First-principles data

According to self-consistent phonons (a learned potential corrected by r2SCAN+rVV10, on DFT's structure as the potential relaxed it when warm), Ta3Te (space group C2/m) (temperature: 1000) has a static ω_min in the supercell (SCPH, r2SCAN-corrected ML potential, T = 1000 K) of 20 cm⁻¹, a lowest cell-doubling ω_static (SCPH, 1000 K, r2SCAN-corrected MLP) of 22 cm⁻¹, a static SCPH frequency of the lowest zone-center optical mode at 1000 K using an r2SCAN-corrected MLIP of 27 cm⁻¹, a degree of anharmonicity at 1000 K with zero-point vibrations included (SCPH, ML potential corrected to r2SCAN) of 0.30, an equilibrium volume at 1000 K (SCPH, r2SCAN-corrected MLIP) of 22.20 Å³/atom and a vibrational free energy at 1000 K from SCPH with an r2SCAN-corrected potential of -465.0 meV/atom.